compound & symmetry & case & experimental value & functional & result \\
\hline
ScCuSn & F-43m & no spin & - & PBE & ΔE$_{f}$ -0.55 eV atom⁻¹ \\
LiBr$_{3}$ & C2/m & - & - & r2SCAN & r2SCAN-calculated ε$_{inf}$ 5.47 \\
Re3NiB & P63/mmc & - & - & r2SCAN & D$_{calc}$ 16.71 g/cm^3; energy relative to competing phases 329 meV/atom; crystal binding energy relative to isolated atoms 6.59 eV atom⁻¹; electronic DOS g(E$_{F}$) 0.62 per eV per atom \\
SiO2 & I-43m & - & SiO2 (hexagonal quartz-like): density = 2.65 g/cm³; SiO2 (phase not stated): cohesive energy = 424 kcal/mol & PBE & D$_{calc}$ 1.71 g/cm^3; energy relative to competing phases 6 meV/atom; crystal binding energy relative to isolated atoms 6.38 eV atom⁻¹ \\
Ru$_{2}$SiAs & Pmn2$_{1}$ & - & - & r2SCAN & net magnetic moment μ 0.00 μB per atom \\
AuLiC$_{2}$ & P$\bar{6}$m2 & - & - & r2SCAN & shear modulus G 26 GPa; E 67 GPa \\
KTiF3 & C2/m & - & - & r2SCAN+U & V/N 14.8 Å^3/atom \\
NbCoBr$_{6}$ & P1 & - & - & r2SCAN+U+rVV10 & maximum magnetic moment on an individual atom 2.57 Bohr magnetons; J$_{s}$ 0.10 T; min(E$_{non}$-FM) − E$_{FM}$ -34 meV per magnetic atom \\
RuFeLiO$_{4}$ & Imma & - & - & r2SCAN+U & D$_{calc}$ 5.20 g/cm^3 \\
RhCo$_{3}$N & Pm$\bar{3}$m & - & - & r2SCAN & V/N 10.7 Å^3/atom \\
Co$_{6}$MgSi$_{6}$ & P6/mmm & - & - & r2SCAN & ΔE$_{f}$ -0.33 eV atom⁻¹ \\
Al$_{2}$MgGd$_{2}$ & P4/mbm & - & - & r2SCAN & shear modulus G 32 GPa; E 81 GPa \\